First-principles data

compound  symmetry  case  functional  result  experiment
AlPSnS  P3m1  -  r2SCAN+D3(BJ)  average electron effective mass 0.50 m_0  -
TaAlO₄  Cmmm  -  r2SCAN  theoretical density 7.294 g/cc; average nearest-neighbor distance ⟨d_NN⟩ 1.940 Å; unit cell dimension a 6.380 Å; b 6.496 Å; c 2.987 Å; average nearest-neighbor distance at the 6-coordinate Al site 1.934 Å  TaAlO4 (alumotantite, Pbcn): density 7.47 g/cm³
IrNaS₂  R3̄m  -  PBEsol  minimum optical phonon frequency ω_min at the Γ point (imaginary modes negative) 118.0 cm⁻¹  -
BaSiP₂O₈  C2/m  at a pressure of 1.5 GPa  PBEsol  minimum optical phonon frequency ω_min at the Γ point (imaginary modes negative) 87.78 cm⁻¹; average high-frequency dielectric constant 2.932; mean long-wavelength refractive index 1.712  -